the reaction SiFCH3* → CH3* + SiF* on Si-terminated TaSi2(10-12) by rev-vdW-DF2 (remark: the barrier may be too low, as DFT didn't follow the whole path) => carbon-silicon distance in the activated complex (bond being broken) 2.45 angstrom, TS imaginary mode frequency with a frozen slab (absolute value) 108 cm^-1, net Bader charge on the adsorbate in the activated complex -0.51 e, ZPE difference between transition state and initial state -0.03 eV
the reaction SiC* → C* + Si* on Al/Sc-terminated Al3Sc(111) by rev-vdW-DF2 => carbon-silicon distance in the activated complex (bond being broken) 2.06 angstrom, TS imaginary mode frequency with a frozen slab (absolute value) 160 cm^-1, ZPE difference between transition state and initial state -0.02 eV
SiFCH3* → CH3* + SiF* step on the Si-terminated PtSi(011) surface, indexed with b < a < c by rev-vdW-DF2 => carbon-silicon distance in the activated complex (bond being broken) 2.19 angstrom, TS imaginary mode frequency with a frozen slab (absolute value) 227 cm^-1, net Bader charge on the adsorbate in the activated complex 0.10 e, ZPE difference between transition state and initial state -0.04 eV
SiCH3* + H* → CH4* + Si* on an Si-terminated NbSi2(10-12) slab by rev-vdW-DF2 => carbon-silicon distance in the activated complex (bond being broken) 2.14 angstrom, TS C···H distance (bond formation) 1.40 angstrom, TS imaginary mode frequency with a frozen slab (absolute value) 1371 cm^-1, net Bader charge on the adsorbate in the activated complex -0.09 e, ZPE difference between transition state and initial state -0.10 eV
the reaction Si(CH3)2* → SiCH3* + CH3* on Mo(110) by rev-vdW-DF2 => carbon-silicon distance in the activated complex (bond being broken) 2.20 angstrom, TS imaginary mode frequency with a frozen slab (absolute value) 268 cm^-1, net Bader charge on the adsorbate in the activated complex -0.39 e, ZPE difference between transition state and initial state -0.04 eV
SiCH3(a) + H(a) → CH4(a) + Si(a) on Ir(111) by rev-vdW-DF2 => carbon-silicon distance in the activated complex (bond being broken) 2.20 angstrom, TS C···H distance (bond formation) 1.35 angstrom, TS imaginary mode frequency with a frozen slab (absolute value) 1203 cm^-1, net Bader charge on the adsorbate in the activated complex 1.18 e, ZPE difference between transition state and initial state -0.06 eV
the reaction SiF3CH3* → CH3* + SiF3* on Si-terminated C49-TiSi2(021) (axes a < c < b) by rev-vdW-DF2 => carbon-silicon distance in the activated complex (bond being broken) 2.33 angstrom, TS imaginary mode frequency with a frozen slab (absolute value) 511 cm^-1, net Bader charge on the adsorbate in the activated complex -0.46 e, ZPE difference between transition state and initial state -0.06 eV
dissociation of adsorbed cyclo[C(CH2CH3)(SiI2)CHCHCHCH] into adsorbed EtCp and SiI2 on the Si-terminated (111) surface of NiSi2 by rev-vdW-DF2 (remark: a reactant or product has no intact minimum) => carbon-silicon distance in the activated complex (bond being broken) 2.37 angstrom, TS imaginary mode frequency with a frozen slab (absolute value) 178 cm^-1, net Bader charge on the adsorbate in the activated complex -0.53 e, ZPE difference between transition state and initial state -0.06 eV